Computed values

Calculations on cubic LaO in I-43m, #217 with SOGGA yield a theoretical bandgap of 0.00 eV. Experiment gives LaO (NaCl type, Fm-3m) a band gap of 0 eV (metallic, no gap).

With AM05, we obtain for ScTiNi4 in F-43m (remark: doubtful: it includes the strain energy of another functional's geometry) a ΔHf of -0.42 eV atom⁻¹.

With PET-OMAD-S (machine-learned potential), we obtain for rhombohedral NbAl2C2 in R-3m, #166 a volume of 11.8 Å^3/atom.

Calculations on tetragonal Ta3Au in P4/mmm, #123 with r2SCAN (remark: without LO-TO splitting) yield an ω_max(Γ) of 179 cm^-1.

Calculations on BaAs2P in C2/m with revTPSS (remark: doubtful: it includes the strain energy of another functional's geometry) yield a ΔHf of -0.71 eV atom⁻¹.

Calculations on trigonal VHfNbC3 in P-3m1, #164 with HISS+SOC yield a N(E) within ~0.4 eV of EF of 0.246 states/eV per atom.

With r2SCAN, we obtain for monoclinic Sn7Se2Te5 in C2/m, #12 (+1.5% [100]/[010] shear strain) a theoretical bandgap of 0.00 eV.

Calculations on SeOF2 in Pca21 with r²SCAN+D3(BJ) yield a longest F bond length in the first coordination shell of 1.754 Å.

With r2SCAN, we obtain for tetragonal BeHg4Se5 in I-4, #82 (biaxially strained by +2% in the (001) plane) a unit cell dimension a of 9.583 Å, a unit-cell edge length c of 5.824 Å, a ρ_calc of 7.490 g/cm3, an average nearest-neighbour interatomic distance of 2.468 Å, a shortest Hg–neighbor distance in the first coordination shell of 2.670 Å and a longest Hg bond length in the first coordination shell of 2.730 Å.

With PBEsol+DMFT, we obtain for trigonal Hf3NbAl2 in P-3m1, #164 a theoretical bandgap of 0.00 eV.

Calculations on GePtO4 in I41md with HSE06 yield a lowest zone-center optical phonon frequency (negative if imaginary) of 108.9 cm^-1.

With PBEsol, we obtain for SrCuTeF in P4/nmm a low-frequency dielectric constant of 13.6.

Calculations on trigonal LuTiSbO6 in P312, #149 with PBEsol yield a bulk modulus of 163 GPa.

With PBEsol, we obtain for tetragonal BiTe3 in P4/mmm, #123 a ρ_calc of 7.682 g/cm3, an average nearest-neighbour interatomic distance of 3.158 Å, a unit cell dimension a of 4.466 Å, a unit-cell edge length c of 6.415 Å and an average distance from the Bi site to its 6 nearest neighbors of 3.174 Å.

Calculations on tetragonal Sc2HfInC in P4/mmm, #123 with MACE-MPA-0 (machine-learned potential) (remark: without LO-TO splitting) yield an ω_max(Γ) of 386 cm^-1.

Calculations on cubic Sc2ZnAg in Fm-3m, #225 with SOGGA yield a volume of 18.7 Å^3/atom.